transition-state theory on r2SCAN+rVV10 predicts that (2,4-dimethylpentadienyl)(ethylcyclopentadienyl)ruthenium adsorbed on a full inhibitor layer of bis(dimethylamino)dimethylsilane (bound by SiMe2(NMe2)2 → SiC4H12N* + C2H6N*; 1.1 per nm²), less one molecule per cell, on clean (100)-oriented TiN surface (supercell area of 1.78 nm²) (remark: not checked against measurements; its electronic state is in doubt; with estimated vibrations) has an Arrhenius activation energy E_a,des for desorption of the intact molecule, T = 250 °C of 1.10 eV, a log10 of the frequency factor for molecular desorption in s⁻¹ at 250 °C of 18.9, a log10 of the molecular desorption rate constant in s⁻¹ at 150 °C of 5.8, a log10 of the molecular desorption rate constant in s⁻¹ at 250 °C of 8.3 and a log10 of the molecular desorption rate constant in s⁻¹ at 350 °C of 10.0.

transition-state theory on HSE06-D3(BJ)//r2SCAN+rVV10 gives methoxo(methyl)bis(methylcyclopentadienyl)hafnium adsorbed on a full inhibitor layer of butylphosphonic acid (bound by BuPO3H2 + OH* → PC4H10O3* + H2O; 3.4 per nm²) on amorphous SiO2 surface bearing 4.1 OH groups per nm² (supercell area of 1.45 nm²) (remark: not checked against measurements; one patch of a glass that a learned potential made; the slab has a lower form; with estimated vibrations) an Arrhenius activation energy E_a,des for desorption of the intact molecule, T = 250 °C of 0.82 eV, a log10 of the molecular desorption rate constant in s⁻¹ at 150 °C of 8.9, a log10 of the molecular desorption rate constant in s⁻¹ at 250 °C of 10.8 and a log10 of the molecular desorption rate constant in s⁻¹ at 350 °C of 12.1.

transition-state theory on HSE06-D3(BJ)//r2SCAN+rVV10 gives MoO2Cl2 adsorbed on a full inhibitor layer of aniline (bound by aniline + OH* → C6H6N* + H2O; 4.2 per nm²), less one molecule per cell, on amorphous HfO2 with 6.7 OH per nm² (1.19 nm² cell) (remark: not checked against measurements; one patch of a glass that a learned potential made; the adsorbed precursor has a lower state, perhaps behind a barrier; with estimated vibrations) an Arrhenius activation energy E_a,des for desorption of the intact molecule, T = 400 °C of 1.27 eV, a log10 of the molecular desorption rate constant in s⁻¹ at 250 °C of 6.0, a log10 of the molecular desorption rate constant in s⁻¹ at 400 °C of 8.8 and a log10 of the molecular desorption rate constant in s⁻¹ at 550 °C of 10.5.

transition-state theory on rev-vdW-DF2//r2SCAN+rVV10 gives HfI4 adsorbed on a full inhibitor layer of trimethoxy(propyl)silane (bound by Si(nPr)(OMe)3 → SiC6H15O3* + ½ H2; 1.9 per nm²) on bare Ru(0001) (1.57 nm² cell) (remark: not checked against measurements; with estimated vibrations) an Arrhenius activation energy E_a,des for desorption of the intact molecule, T = 250 °C of 0.50 eV, a log10 of the molecular desorption rate constant in s⁻¹ at 150 °C of 11.8 and a log10 of the molecular desorption rate constant in s⁻¹ at 250 °C of 13.0.

transition-state theory on r2SCAN+rVV10 gives Mo(C6H6)2 adsorbed on a full inhibitor layer of aniline (bound by aniline + OH* → C6H6N* + H2O; 4.5 per nm²) on amorphous Al2O3 surface bearing 7.2 OH groups per nm² (supercell area of 1.11 nm²) (remark: not checked against measurements; a structure isn't fully relaxed; one patch of a glass that a learned potential made; the slab has a lower form; with estimated vibrations) an Arrhenius activation energy E_a,des for desorption of the intact molecule, T = 250 °C of 0.48 eV, a log10 of the frequency factor for molecular desorption in s⁻¹ at 250 °C of 16.4, a log10 of the molecular desorption rate constant in s⁻¹ at 150 °C of 10.7, a log10 of the molecular desorption rate constant in s⁻¹ at 250 °C of 11.9 and a log10 of the molecular desorption rate constant in s⁻¹ at 350 °C of 12.6.

transition-state theory on r2SCAN+rVV10 predicts that MoCl5 adsorbed on a full inhibitor layer of trichloro(propyl)silane (bound by Si(nPr)Cl3 → SiC3H7* + 3 Cl*; 1.3 per nm²) on bare W(110) (1.48 nm² cell) (remark: not checked against measurements; the inhibitors move aside, over an unknown barrier; with estimated vibrations) has an Arrhenius activation energy E_a,des for desorption of the intact molecule, T = 400 °C of 3.51 eV, a log10 of the frequency factor for molecular desorption in s⁻¹ at 400 °C of 18.7, a log10 of the molecular desorption rate constant in s⁻¹ at 250 °C of -15.2, a log10 of the molecular desorption rate constant in s⁻¹ at 400 °C of -7.6 and a log10 of the molecular desorption rate constant in s⁻¹ at 550 °C of -2.8.

transition-state theory on rev-vdW-DF2//r2SCAN+rVV10 predicts that (cyclopentadienyl)tris(dimethylamido)hafnium adsorbed on a full inhibitor layer of butanal (bound by butanal → C4H8O*; 0.9 per nm²) on NH2/NH-terminated amorphous Si3N4 (4.3 NH2/nm², 4.3 NH/nm²) (supercell area of 1.16 nm²) (remark: not checked against measurements; one patch of a glass that a learned potential made; the slab has a lower form; with estimated vibrations) has an Arrhenius activation energy E_a,des for desorption of the intact molecule, T = 250 °C of 0.87 eV, a log10 of the molecular desorption rate constant in s⁻¹ at 150 °C of 8.7, a log10 of the molecular desorption rate constant in s⁻¹ at 250 °C of 10.7 and a log10 of the molecular desorption rate constant in s⁻¹ at 350 °C of 12.1.

transition-state theory on r2SCAN+rVV10 gives (2,4-dimethylpentadienyl)(ethylcyclopentadienyl)ruthenium adsorbed on Cu2O(100) slab with 5.6 bridge-bonded OH per nm² (native Cu oxide model) (supercell area of 1.43 nm²) (remark: not checked against measurements; crowded by its periodic images) an Arrhenius activation energy E_a,des for desorption of the intact molecule, T = 250 °C of 1.08 eV, a log10 of the frequency factor for molecular desorption in s⁻¹ at 250 °C of 17.8, a log10 of the molecular desorption rate constant in s⁻¹ at 150 °C of 5.0, a log10 of the molecular desorption rate constant in s⁻¹ at 250 °C of 7.5, a log10 of the molecular desorption rate constant in s⁻¹ at 350 °C of 9.1 and a log10 of the molecular desorption rate constant in s⁻¹ at 450 °C of 10.3.

transition-state theory on rev-vdW-DF2//r2SCAN+rVV10 gives MoO2Cl2 adsorbed on a full inhibitor layer of butylamine (bound by BuNH2 → C4H10N* + ½ H2; 5.9 per nm²), less one molecule per cell, on clean Mo(110) (supercell area of 1.54 nm²) (remark: not checked against measurements; it binds more strongly between the inhibitors; the adsorbed precursor is ionized, so this holds only at about one per cell; with estimated vibrations) an Arrhenius activation energy E_a,des for desorption of the intact molecule, T = 400 °C of 0.67 eV, a log10 of the molecular desorption rate constant in s⁻¹ at 250 °C of 9.9, a log10 of the molecular desorption rate constant in s⁻¹ at 400 °C of 11.4 and a log10 of the molecular desorption rate constant in s⁻¹ at 550 °C of 12.3.